Calculated properties

glassy HfO₂, reaction Hf-O + H2 → Hf-H + H-O of one molecule with one Hf-O bond, at one 1.92 Å bond picked for a low transition state, with the attacked Hf bonded to 7 O, and the leaving O to 2 Hf at an angle of 113° to the bond, with the molecule beside it, before it reacts by r2SCAN+rVV10 (remark: a learned potential made the glass) -> distance between the attacked Hf and the leaving O 1.93 Å, Hf–H distance (attacked atom to the molecule's attacking atom) 2.79 Å, distance between the attacking H of the molecule and the transferred H 0.76 Å, d(O_leaving–H_transferred) 2.93 Å
glassy Hf₂Si₂O₅N₂, reaction Hf-O + HF → Hf-F + H-O of one molecule with one Hf-O bond, at one 2.04 Å bond picked for a low transition state, with the attacked Hf bonded to 2 N and 3 O, and the leaving O to 3 Hf at angles of 100° and 143° to the bond, in the product by r2SCAN+rVV10 (remark: a learned potential made the glass; the attacked bond doesn't fully break) -> distance between the attacked Hf and the leaving O 2.25 Å, separation between the Hf under attack and the incoming molecule's F 1.99 Å, internuclear distance r from the transferred H to the F of the attacking molecule 2.01 Å, d(O_leaving–H_transferred) 0.98 Å
glassy HfSiO₄, reaction Hf-O + H2 → Hf-H + H-O of one molecule with one Hf-O bond, at one 2.06 Å bond picked as typical, with the attacked Hf bonded to 6 O, and the leaving O to 3 Hf at angles of 111° and 115° to the bond, with the molecule beside it, before it reacts by r2SCAN+rVV10 (remark: a learned potential made the glass) -> distance between the attacked Hf and the leaving O 2.05 Å, Hf–H distance (attacked atom to the molecule's attacking atom) 3.22 Å, distance between the attacking H of the molecule and the transferred H 0.75 Å, d(O_leaving–H_transferred) 2.43 Å